According to HSE06//r²SCAN+rVV10, the reaction O(g) → O(surface) on Cl-passivated Ge(100)-(2×1), one Cl per dimer atom, with 0.8 O per nm² adsorbed (surface unit cell of 1.28 nm²) (remark: r2SCAN+rVV10 missed its lab check on metals; a rebuilt layer, which a real surface needn't reach) has a mean ΔE_rxn from zero up to this coverage of -5.04 eV.

At the optB88-vdW//rev-vdW-DF2 level, the reaction SiH3N(CH3)2* → N(CH3)2* + SiH3* on Si-terminated IrSi(011) (axes b < a < c) precovered with 19.1 Ir per nm² (1.57 nm² surface supercell) (remark: the same calculation in rev-vdW-DF2 missed its lab check on clean surfaces' barriers; it may split as it lands; only an estimate, as no saddle converged; a reactant or product has no intact minimum; further bonds break past the saddle) shows an energy barrier for the surface reaction from the adsorbed initial state of 0.29 eV.

According to HSE06 ΔSCF on r²SCAN+rVV10 geometries, a C atom (bonded to 3 H and Si; one of 3 alike) of intact adsorbed SiHMe3 on clean anatase TiO₂(101) surface (0.86 nm⁻² coverage) (remark: not checked against measurements) has a core-level C 1s binding-energy shift (relative to C bonded to 3 H and Si in gaseous SiHMe3) of -0.21 eV.

According to DD-RSH-CAM, the point defect Crᵢ in 2H-MoSe₂ (remark: a lower state may be missing; a less sure level; less sure for a partly filled d or f shell; this method missed its lab check) has a double donor level (2+/1+) above Ev of 0.38 eV and a double donor level (2+/1+) below Ec of 1.00 eV.

According to r²SCAN+rVV10, the reaction In(CH3)2* → InCH3* + CH3* (decomposition of an adsorbed fragment; the group's CH3 moves to a surface In atom that is bonded to its site, and its In atom bonds to a surface In atom that is bonded to its site) at two bonded surface atoms (In-CH3 and P-In(CH3)2) on otherwise uncovered (110) surface of InP (surface cell area 1.47 nm²) (remark: the surface rearranged as it relaxed) has an interatomic distance of the newly created C-In bond in the reaction product of 2.17 Å and a In-In distance in the product between the atoms that were meant to bond of 3.40 Å.

At the HSE06 level, the point defect W(Zr) in monoclinic ZrO₂ (charge 0, spin 1, about C1 symmetry, nucleus: O with 3 Zr at 2.17 to 2.28 Å and 1 W at 2.20 Å, 2.2 Å from the atom with the most spin) shows a Fermi contact hyperfine coupling a_iso of ¹⁷O of 0.90 MHz, an A_dip(¹⁷O) (A∥ = A_iso + 2A_dip) of 1.86 MHz, a ¹⁷O quadrupolar coupling constant CQ of -1.62 MHz, a ηQ of 0.42, a N↑ − N↓ in the atom's Voronoi cell of 0.037 electrons and a PAW-sphere p spin population of the atom of 0.005 electrons.

According to r²SCAN with semicore states, an O atom (bonded to 3 Ga at 1.81 to 2.03 Å) in amorphous Ga-Zn-O with Ga:Zn = 1:2 (sample 5, generated by quenching, no defect introduced) (remark: such values missed their lab check; a learned potential made the glass; the sign means little, as η is near 1) has a nuclear quadrupole coupling constant C_Q of ¹⁷O of 4.06 MHz.

At the LAK on r²SCAN geometries level, an In atom (bonded to 5 O; 3.62 Å from the defect) at an O vacancy holding one H (charge +1; as H on metal; the missing O was bonded to 1 In, 1 Ga and 1 Zn; nearest metals Ga at 1.9 Å, In at 2.1 Å, Zn at 2.2 Å, Ga at 3.5 Å and Zn at 3.6 Å) in a-InGaZnO (In:Ga:Zn = 1:4:1) (remark: such values missed their lab check, which had only other elements; a learned potential made the glass) shows a ¹¹⁵In NQCC (C_Q) of 165 MHz.

According to DD-PBE0 on r²SCAN geometries, an interstitial Y atom in organosilicate glass (SiCOH) with CH3:Si = 1:1 (defect charge +1, EF at mid-gap, mean over cells (lowest-energy site in each)) (remark: not checked against measurements; the glass is a bond-switching model) has a solution energy relative to a free Y atom of -4.87 eV.

At the transition-state theory on RPBE with r²SCAN+rVV10's prefactor level, a single Co adatom on Mo(110) with Ga in a quarter of its top layer (remark: not checked against measurements; the added element's arrangement is assumed) shows a hop frequency per pathway in the easiest direction at 25 °C of 1.5 s⁻¹, a hop frequency per pathway in the easiest direction at 100 °C of 410 s⁻¹, a hop frequency per pathway in the easiest direction at 250 °C of 240000 s⁻¹ and a hop frequency per pathway in the easiest direction at 400 °C of 8e+06 s⁻¹.

At the PBEsol level, Au_6 cluster on the clean RuO₂(110) surface (lowest total energy among the structures sampled, no cluster-surface reaction) (remark: the same calculation in r2SCAN+rVV10 missed its lab check; the slab's magnetism may be an artefact) shows a per-atom dissociation energy of the supported cluster into isolated adatoms of 1.06 eV, an energy to remove one atom from the cluster as an isolated adatom of 1.07 eV, an energy per atom relative to the bulk metal of 0.79 eV, an energy released per atom on forming the adsorbed cluster from free gas-phase atoms (positive if exothermic) of 2.94 eV, an energy cost of dividing into two surface-bound clusters with 4 and 2 atoms of 0.80 eV and an energy cost of dividing into two surface-bound clusters with 3 and 3 atoms of 0.99 eV.

At the rev-vdW-DF2 level, the reaction Ru(acac)2(CO)2(g) + Al(CH3)3(g) → RuAl(s) + 9/4 CHCCCH(g) + 6 CO(g) + 37/4 H2(g) (acac: acetylacetonate) (remark: this method missed its lab check, putting depositions too far uphill) shows an E_elec(products) − E_elec(reactants) of 18.75 eV, a Gibbs reaction energy at 200 °C, all gases at 1 bar each of 6.23 eV, a Gibbs reaction energy at 300 °C, all gases at 1 bar each of 4.11 eV and a Gibbs reaction energy at 400 °C, all gases at 1 bar each of 1.97 eV.

According to LC-ωPBE-D3(BJ)/SMD//B3LYP-D4, the cleavage of the In-O bond in In(OH)₂(H₂O)-OSi(OH)₃ (a model cluster for In silicate) by aqueous HCl (3 additional explicit water molecules, 1 M preassociated etchant, incoming ligand binds to the metal first) (remark: this method missed its lab check; includes the metal's uptake of water; the metal may hold too few waters; forms with a further bridge, which can be much lower, were left out) has a Gibbs free energy of the product complex relative to the separated reactants at 25 °C of -76.8 kJ mol⁻¹.

At the HSE06-D3(BJ)//r²SCAN+rVV10 level, the ligand transfer F* + HfCl4 → Cl* + HfFCl3, which hands Cl to a top Si atom (originally bonded to 3 O and 1 F) on alpha-cristobalite SiO₂ (101) surface bearing 4.9 F per square nanometre (surface unit cell of 1.63 nm²) (remark: r2SCAN+rVV10 missed its lab check on barriers; a higher saddle may lie on the way) shows an E(TS) − E(adsorbed state) of 1.05 eV, a TS energy relative to separated reactants of 0.55 eV, a transition-state energy relative to the adsorbed products of 0.79 eV and an overall barrier including desorption (largest rise from any state to a later one) of 1.05 eV.

At the PBEsol level, a single Bi adatom on Ti(0001) (remark: the same calculation in r2SCAN+rVV10 missed its lab check on barriers; the saddle is unconfirmed; the program warned about an electronic state) shows a surface migration energy by the hopping mechanism, easiest direction of 0.038 eV.

According to DD-RSH-CAM, Rh on Al's site in rhombohedral LaAlO3 in R-3c has a distance between Rh and its nearest neighbor O in the +2 charge state of 1.86 Å, a Rh displacement from the ideal lattice site, charge state +2 of 0.00 Å, a distance between Rh and its nearest neighbor O in the +1 charge state of 1.93 Å, a Rh displacement from the ideal lattice site, charge state +1 of 0.00 Å, a distance between Rh and its nearest neighbor O in the 0 charge state of 1.99 Å and a Rh displacement from the ideal lattice site, charge state 0 of 0.00 Å.

According to LC-ωPBE-D3(BJ)/SMD//B3LYP-D4 with no outer waters, the reaction [MoO₂(C₃H₂O₄)(OH)(H₂O)]⁻ + C₃H₄O₄ ⇌ [MoO₂(C₃H₂O₄)(C₃H₃O₄)(H₂O)]⁻ + H₂O in aqueous solution (ligand, in any protonation state: malonate) (remark: not checked against measurements, and ωB97M-V/SMD's mean absolute error on binding constants is 9.3 log units) has a base-10 logarithm of the equilibrium constant at 25 °C of -0.4.

At the PBEsol level, a single Au adatom on 3% biaxially tensile-strained Pt(111) (remark: not checked against measurements) shows a surface migration energy by the hopping mechanism, easiest direction of 0.265 eV.

At the TASK level, a normal Si-Si bond with added chlorine near the Si(001)/SiO₂ interface in model 3 (1.6 Å from interface 1 on the Si side) (remark: one site in one model; shallow levels aren't counted; the passivant doesn't stay bonded at the defect; the defect moves or rebonds away from this site; its depth differs with its charge) shows an equilibrium trap charge state with EF at Ev of Si of 0.00 e and a charge state of lowest formation energy at the Si conduction band minimum of -1 e.

According to binary-encounter-Bethe (BEB) theory on Hartree-Fock orbitals with an ωB97M-V threshold, gaseous PMe2(NEtMe) (name: (ethylmethylamino)dimethylphosphine) (remark: not checked against measurements) has a total electron ionization cross section at 10 eV of 0.574 Å², a total electron ionization cross section at 12 eV of 1.36 Å², a total electron ionization cross section at 15 eV of 2.89 Å², a total electron ionization cross section at 20 eV of 7.16 Å², a total electron ionization cross section at 30 eV of 13.5 Å² and a total electron ionization cross section at 50 eV of 18.8 Å².

According to LC-ωPBE, an unsaturated Ga bond with As_2O back-bonds near the interface of Al₂O₃ on cation-terminated In₀.₅Ga₀.₅As(001) (0.5 Å into the In0.5Ga0.5As from interface 1, the upper cation-terminated (001) face of In0.5Ga0.5As against Al2O3, total charge 0, reaction: Ga• + HF → Ga-F + H) (remark: one path at one site in one model; an end point may not be fully relaxed; not checked against measurements) has a reaction energy at infinite separation of reactants and products of 0.39 eV.

According to LAK on r²SCAN geometries, an O atom (bonded to 3 In and 1 Zn; 3.78 Å from the defect) at an O vacancy holding one H (charge -1; as H on metal; the missing O was bonded to 2 In and 1 Ga; nearest metals In at 2.0 Å, In at 2.1 Å, Ga at 2.1 Å, Zn at 2.7 Å and Zn at 3.2 Å) in a-InGaZnO (In:Ga:Zn = 2:1:1) (remark: such values missed their lab check; a learned potential made the glass; it may ionize in a larger cell; metals trap two of the electrons, and in HSE06 such forms are almost never as stable as charge +1) has a nuclear quadrupole coupling constant C_Q of ¹⁷O of -1.90 MHz.

At the PBEsol level, a CaTiO₃-based perovskite alloy with 2 Bi on the Ca sublattice and 2 Sc on the Ti sublattice per 8 formula units (single quasi-random supercell, zero stress) (remark: not checked against measurements; the perovskite cell's tilts and polarity may come from its cation order) shows an E_form from 0.75 perovskite-type CaTiO₃ and 0.25 perovskite-type BiScO₃ of 87.1 meV per formula unit.

According to ωB97M-V/SMD//B3LYP-D4, the fourth transition state in the aqueous cleavage of the Si-Si bond of SiH2-Si on an edge of a ten-atom cage cut from silicon and capped with H, as on a (100) face (a cluster model of silicon) by NH2O⁻ (3 further explicit waters, etchant at 1 mol/L, associative path; at this point: H transfer) has a charge of the central Si in Knizia's intrinsic atomic orbital scheme of 0.88 e and a q_IAO(leaving Si) of -0.20 e.